First-principles data

Calculations on Ru(Me-amd)2(CO)2 adsorbed on Ru(10-15) precovered with 5.9 Al per nm² (1.69 nm² cell, Me-amd: N,N'-dimethylacetamidinate) with rev-vdW-DF2 yield a d(Ru_ads–Al_surf), shortest of 2.69 Å, a shortest Ru_ads–Ru_surf distance of 2.83 Å, a d(N_ads–Al_surf), shortest of 1.95 Å, a d(N_ads–Ru_surf), shortest of 2.31 Å, a d(C_ads–Ru_surf), shortest of 2.00 Å and a d(O_ads–Al_surf), shortest of 1.97 Å.